DFT results

Mo5S6Se4 [Cm, #8], freestanding sheet, 2-layer-thick film by rVV10 -> cleavage energy 0.5 J/m²
Ni3GaTe2 [P6_3/mmc, #194], freestanding sheet, 2-layer-thick film by r2SCAN+rVV10 -> cleavage energy 0.5 J/m²
W2Mo3S10 [Cm, #8], freestanding sheet, 2-layer-thick film by r2SCAN+rVV10 -> cleavage energy 0.4 J/m²
Po3Bi2 [R-3m, #166], freestanding sheet, 3-layer-thick film by PET-MAD-S 1.6+D3(BJ) (machine-learned potential) -> cleavage energy 0.5 J/m²
ZrBrCl [R3m], sheet, 2 layers by BEEF-vdW -> cleavage energy 0.2 J/m²
NpOI [P4/nmm], sheet, 3 layers by rVV10 -> cleavage energy 0.4 J/m²
LuOBr [R-3m, #166], freestanding sheet, 1-layer by PET-OMAD-S+D3(BJ) (machine-learned potential) -> cleavage energy 0.4 J/m²
GaS [C2/m], sheet, 3 layers by rVV10 -> cleavage energy 0.4 J/m²
Ga2TeSe [C2/m, #12], freestanding sheet, 3-layer-thick film by r2SCAN+rVV10 -> cleavage energy 0.2 J/m²
TiCr3Te8 [R-3m, #166], freestanding sheet, 2-layer-thick film by rev-vdW-DF2 (remark: doubtful) -> cleavage energy 0.4 J/m²
Hf3V2S10 [C2/m], sheet, 1 layer by rVV10 -> cleavage energy 0.4 J/m²
ScClI2 [C2/m, #12], freestanding sheet, 2-layer-thick film by PET-OMat-S+D3(BJ) (machine-learned potential) -> cleavage energy 0.2 J/m²